Computed values

| formula | space group | theory | density of states N(E) averaged over approximately E_F ± 0.2 eV [states/eV per atom] | Hill shear modulus [GPa] | Young's modulus E in the Hill approximation [GPa] | elastic constant C11 [GPa] | elastic constant C12 [GPa] | elastic constant C13 [GPa] |
|---|---|---|---|---|---|---|---|---|
| NiCuAl3 | P3m1 | r2SCAN meta-GGA | 0.188 | 93.14 | 226.3 | 247.9 | 79.53 | 58.75 |